- cubic Y2O3 [Ia-3], Ca on Y's site next to interstitial H, charge 0, C1 symmetry: RPBE at r2SCAN's lattice length of the defect's H-O bond 0.990 angstrom, H···O distance from the defect H atom to the nearest acceptor it points toward 1.955 angstrom
- 2H-molybdenum(IV) sulfide [P63/mmc, hexagonal], O_S-H_i, 2H polytype, at the measured lattice, charge 0, Cs symmetry: HSE06 hybrid DFT length of the defect's H-O bond 0.967 angstrom
- hexagonal lanthanum(III) oxide [P-3m1, trigonal], H_i-O_i, charge +1, at a 6-fold site of O, C1 symmetry: r2SCAN meta-GGA length of the defect's H-O bond 0.972 angstrom, H···O distance from the defect H atom to the nearest acceptor it points toward 2.053 angstrom, bond length r(O–O) in the defect center 1.460 angstrom, net spin magnetic moment 0 Bohr magnetons